{"formula": "clean ruthenium (0001) surface", "case": "reaction [C4H9S]* + Ru(acac)3 → acac* + [C4H9S]Ru(acac)2 (Ru(acac)3 = tris(acetylacetonato)ruthenium) at a full inhibitor layer of butanethiol (bound by BuSH → C4H9S* + ½ H2; 5.7 per nm²), less one molecule per cell,, cell footprint 1.57 nm², gas pressure set to 10 Pa", "xc": "transition-state theory on optB88-vdW//r2SCAN+rVV10", "remark": "not checked against measurements; a structure isn't fully relaxed; a surface atom is drawn up, over an unknown barrier; from a constrained structure, not a true saddle; the final products' energy is unknown; with estimated vibrations", "log10 of net reaction events per site per second at 150 °C, disregarding competing reactions": -65.1, "log10 of net reaction events per site per second at 250 °C, disregarding competing reactions": -54.0, "log10 of net reaction events per site per second at 350 °C, disregarding competing reactions": -46.5}
{"formula": "a-HfO2 with an OH site density of 6.7 sites/nm²", "case": "reaction [C6H6N]* + GaMe3 → Me* + [C6H6N]GaMe2 (GaMe3 = trimethylgallium) at a full inhibitor layer of aniline (bound by aniline + OH* → C6H6N* + H2O; 4.2 per nm²), less one molecule per cell,, cell footprint 1.19 nm², gas pressure set to 10 Pa", "xc": "transition-state theory on HSE06-D3(BJ)//r2SCAN+rVV10", "remark": "not checked against measurements; from a constrained structure, not a true saddle; one patch of a glass that a learned potential made; the products lie above the transition state; with estimated vibrations", "log10 of net reaction events per site per second at 150 °C, disregarding competing reactions": -10.6, "log10 of net reaction events per site per second at 250 °C, disregarding competing reactions": -9.2, "log10 of net reaction events per site per second at 350 °C, disregarding competing reactions": -8.3}
{"formula": "a-SiO2 with an OH site density of 4.1 sites/nm²", "case": "reaction O-H* + MoCl5 → O-MoCl4* + HCl at a full inhibitor layer of (dimethylamino)dimethyl(octyl)silane (bound by SiMe2(nOct)(NMe2) + H* → SiC10H23* + C2H7N; 2.8 per nm²), cell footprint 1.45 nm², gas pressure set to 10 Pa", "xc": "transition-state theory on optB88-vdW//r2SCAN+rVV10", "remark": "not checked against measurements; a higher saddle may lie on the way; an unconfirmed saddle; one patch of a glass that a learned potential made; the separated products may be too high; the slab has a lower form; with estimated vibrations", "log10 of net reaction events per site per second at 250 °C, disregarding competing reactions": -24.5, "log10 of net reaction events per site per second at 400 °C, disregarding competing reactions": -19.2, "log10 of net reaction events per site per second at 550 °C, disregarding competing reactions": -15.8}
{"formula": "clean tungsten (110) surface", "case": "reaction [C6H5O]* + Hf(NMe2)4 → NMe2* + [C6H5O]Hf(NMe2)3* (Hf(NMe2)4 = tetrakis(dimethylamido)hafnium) at a full inhibitor layer of phenol (bound by phenol → C6H5O* + ½ H2; 2.7 per nm²), cell footprint 1.48 nm², gas pressure set to 10 Pa", "xc": "transition-state theory on rev-vdW-DF2//r2SCAN+rVV10", "remark": "not checked against measurements; an unconfirmed saddle; the product can fall back, so it assumes a further step that takes 1 s; with estimated vibrations", "log10 of net reaction events per site per second at 150 °C, disregarding competing reactions": -16.8, "log10 of net reaction events per site per second at 250 °C, disregarding competing reactions": -17.4, "log10 of net reaction events per site per second at 350 °C, disregarding competing reactions": -17.7}
{"formula": "hydroxylated hexagonal La2O3(0001) slab with a surface OH concentration of 10.0 nm⁻²", "case": "reaction O-H* + Ru(EtCp)2 → O-Ru(EtCp)* + EtCpH (Ru(EtCp)2 = bis(ethylcyclopentadienyl)ruthenium) at a full inhibitor layer of aniline (bound by aniline + OH* → C6H6N* + H2O; 3.3 per nm²), cell footprint 1.20 nm², gas pressure set to 10 Pa", "xc": "transition-state theory on ωB97M-V//r2SCAN+rVV10", "remark": "not checked against measurements; from a constrained structure, not a true saddle; the final products' energy is unknown; the slab has a lower form; the surface has many forms, and lower ones may exist; with estimated vibrations", "log10 of net reaction events per site per second at 150 °C, disregarding competing reactions": -66.0, "log10 of net reaction events per site per second at 250 °C, disregarding competing reactions": -53.7, "log10 of net reaction events per site per second at 350 °C, disregarding competing reactions": -45.3}
{"formula": "amorphous Ta2O5 with 4.7 OH per nm², carrying the product of O-H* + Ru(acac)3 → O-Ru(acac)2* + Hacac", "case": "reaction Ru(acac)2* + H2 → RuH(acac)* + Hacac, cell footprint 1.27 nm², gas pressure set to 10 Pa", "xc": "transition-state theory on HSE06-D3(BJ)//r2SCAN+rVV10", "remark": "not checked against measurements; a higher saddle may lie on the way; a structure isn't fully relaxed; an unconfirmed saddle; from a constrained structure, not a true saddle; one patch of a glass that a learned potential made; the slab has a lower form", "log10 of net reaction events per site per second at 150 °C, disregarding competing reactions": -6.1, "log10 of net reaction events per site per second at 250 °C, disregarding competing reactions": -4.4, "log10 of net reaction events per site per second at 350 °C, disregarding competing reactions": -3.3, "log10 of net reaction events per site per second at 450 °C, disregarding competing reactions": -2.5}
{"formula": "amorphous WO3 with 4.1 OH per nm² (a model of tungsten's native oxide)", "case": "reaction [C4H9O3P]H* + MoO2Cl2 → [C4H9O3P]MoO2Cl* + HCl at a full inhibitor layer of butylphosphonic acid (bound by BuPO3H2 + OH* → PC4H10O3* + H2O; 1.4 per nm²), 1.46 nm² cell, gas at 10 Pa", "xc": "transition-state theory on r2SCAN+rVV10", "remark": "not checked against measurements; one patch of a glass that a learned potential made; with estimated vibrations", "log10 of net reaction events per site per second at 250 °C, disregarding competing reactions": 1.1, "log10 of net reaction events per site per second at 400 °C, disregarding competing reactions": 0.7, "log10 of net reaction events per site per second at 550 °C, disregarding competing reactions": 0.4}
{"formula": "β-Si3N4(0001) with 6.0 OH and 6.0 NH per nm², carrying the product of O-H* + Ru(acac)2(CO)2 → O-Ru(acac)(CO)2* + Hacac", "case": "reaction Ru(acac)(CO)2* + H2 → RuH(CO)2* + Hacac, cell footprint 1.50 nm², gas pressure set to 10 Pa", "xc": "transition-state theory on optB88-vdW//r2SCAN+rVV10", "remark": "not checked against measurements; the precursor's own reaction is doubtful; the slab has a lower form", "log10 of net reaction events per site per second at 150 °C, disregarding competing reactions": -4.1, "log10 of net reaction events per site per second at 250 °C, disregarding competing reactions": -2.7, "log10 of net reaction events per site per second at 350 °C, disregarding competing reactions": -1.9, "log10 of net reaction events per site per second at 450 °C, disregarding competing reactions": -1.3}